Calculated properties

Li3CuCr8Se16 (P-4m2, No. 115)
functional: r2SCAN
largest atomic moment: 2.86 μB
magnetisation: 0.42 T
size of the spin polarisation at Fermi level: 51 %
lead of parallel spins over the best other order: 53 meV per magnetic atom